Calculated properties

- Na$_3$Sc$_3$TeS$_8$ [R-3m, no. 166]: DFT (r2SCAN) E$_f$ -1.60 eV per atom
- Ba4PtSeBr2 [P2/m]: r2SCAN+rVV10 E$_f$ -1.78 eV per atom
- RbPu3O9 [P-1]: r2SCAN+U E$_f$ -2.59 eV per atom
- LiCuF2 [R-3m]: DFT (r2SCAN) E$_f$ -2.22 eV per atom
- NaZnAlF$_6$ [P-31c, no. 163]: DFT (r2SCAN) E$_f$ -3.27 eV per atom
- Ag$_3$Mo$_3$O$_9$(AsO$_4$) [P-1, no. 2]: DFT (r2SCAN) E$_f$ -1.55 eV per atom
- Mg$_2$TcN$_3$ [P-1, no. 2]: DFT (r2SCAN) E$_f$ -0.71 eV per atom
- Ba$_4$Y$_2$Cu$_6$NiO$_{15}$ [Cm, no. 8]: r2SCAN+U E$_f$ -2.06 eV per atom
- Ni$_4$Cu$_3$ [I4/mmm, no. 139]: DFT (r2SCAN) E$_f$ 0.04 eV per atom
- Y3ZnSn2 [Pnma]: DFT (r2SCAN) E$_f$ -0.74 eV per atom
- Sc$_2$Zr$_4$N$_3$S$_3$ [C2/c, no. 15]: DFT (r2SCAN) E$_f$ -1.95 eV per atom
- Ca$_3$Mg$_4$ [I4/mmm, no. 139]: DFT (r2SCAN) E$_f$ -0.04 eV per atom